Simulation summary

compound	space group	case	method	density of states within about 0.2 eV of the Fermi level [states/eV per atom]
YZr4N4	I4/m	(001) surface, 9.1 Å film	GGA-PBEsol	0.496